Simulation summary

Within r2SCAN+rVV10, Co2Si3Se3 (space group R-3) is found to have a density of 5.52 g/cm³, an energy above competing phases of 128 meV/atom and a cohesive energy of 4.43 eV/atom. Within G0W0@r2SCAN, with r2SCAN's spin-orbit correction, rhombohedral O3Rb2Sn2 (space group R-3m) (wavelength: 580, thickness: 600, diameter: 10, bias: 0.5, gap: G0W0, bands: semilocal) is found to have a theoretical band gap in the photodiode of 2.33 eV. Within DFT (PBEsol), tetragonal C4Sc2Zr (space group P4/mmm) is found to have an energy of formation of -0.57 eV/atom. Within r2SCAN+rVV10, the (100) surface of biphenyl (C12H10) is found to have a surface energy of 0.14 J/m2. Within r2SCAN+rVV10, tetragonal Co2InSbTa2 (space group P-4m2) (temperature: 300) is found to have a lattice thermal conductivity along c at 300 K by the Boltzmann equation in r2SCAN of 18.94 W/(m K). inverse trirutile Cr2MoO6 was studied in r2SCAN+U, where its net moment equals 0.00 μB/atom. Within DFT (r2SCAN), cubic As6Pa4Ru7 (space group Im-3m) is found to have an energy of formation of -0.81 eV/atom. Within DFT (r2SCAN), orthorhombic yttrium oxyorthogermanate (Y2GeO5) (space group Pnma) (temperature: 300) is found to have a lattice thermal conductivity in its best direction at 300 K by the Boltzmann equation in r2SCAN of 11.89 W/(m K), a mean lattice thermal conductivity with one isotope of each element at 300 K by the Boltzmann equation in r2SCAN of 8.65 W/(m K), a share of the heat-carrying phonons' scattering that is by four-phonon collisions at 300 K by the Boltzmann equation in r2SCAN of 2.8 %, a free path beyond which half of the heat is carried at 300 K by the Boltzmann equation in r2SCAN of 75.7 nm, a lattice thermal conductivity along a at 300 K by the Boltzmann equation in r2SCAN of 7.08 W/(m K) and a lattice thermal conductivity along b at 300 K by the Boltzmann equation in r2SCAN of 11.89 W/(m K). Within linear response in r2SCAN, ε-Ag3Sn (space group Pmmn) is found to have an electron-phonon coupling λ in r2SCAN of 0.35. CuNOF4 (space group Cc) was studied in HSEsol, where its volume equals 12.8 Å³/atom. monoclinic FeMn3Ni6 (space group Cm) was studied in DFT (r2SCAN), where its volume equals 11.4 Å³/atom. Within DFT (r2SCAN), a tetragonal AlLaZn10(110) slab (space group I41/amd) is found to have a work function of 3.86 eV. Within strained cells' levels (r2SCAN, without spin-orbit coupling), tetragonal GaInTe4Tl2 (space group P4/nbm) (temperature: 600, bands: hse06, carriers: electrons, doping: 19) is found to have an electrons' deformation potential of 1.5 eV. orthorhombic K2SnZn (space group Cmcm) (temperature: 300) was studied in DFT (r2SCAN), where its lattice thermal conductivity along c at 300 K by the Boltzmann equation in r2SCAN equals 0.97 W/(m K). tetragonal ordered Hf0.875Ti0.125O2 (space group P-42m) was studied in DFT (r2SCAN), where its volume equals 10.9 Å³/atom. NaCaGa3P4 (space group P2221) was studied in DFT (r2SCAN), where its net moment equals 0.00 μB/atom. pyrochlore lutetium titanate (space group Fd-3m) was studied in DFT (r2SCAN), where its bulk modulus equals 211 GPa. Rb8HfS4 (space group F-43m) was studied in r2SCAN+rVV10, where its net moment equals 0.00 μB/atom. Within DFT (r2SCAN), monoclinic MoZr4 (space group C2/m) is found to have a volume of 21.4 Å³/atom. tetragonal Hg2In6P5S4Zn (space group I-4m2) (gap: HSE06, wavelength: 193, period: 100, width: 30, height: 150) was studied in r2SCAN+rVV10, with independent particles, where its film's refractive index n at 193 nm equals 1.68 and its film's extinction coefficient k at 193 nm equals 2.16. hexagonal BaO3Pd (space group P63/mmc) was studied in r2SCAN+rVV10, where its volume equals 13.9 Å³/atom. Within r2SCAN, for the best-conducting or the mean polarisation, triclinic GeH2K2 (space group P-1) is found to have an energy of the lowest plasmon for the best-conducting or the mean polarisation of 1.68 eV. triclinic GaRe2Se5 (space group P-1) was studied in r2SCAN+rVV10, where its theoretical least direct gap equals 1.17 eV. Ti3NbC4 (space group I4/mmm) was studied in DFT (PBEsol), where its logarithmic mean energy of the phonons that couple equals 44.4 meV, its London penetration depth without defects equals 47 nm, its coherence length without defects equals 789 nm and its product of λ and the phonons' mean square energy equals 1189 meV².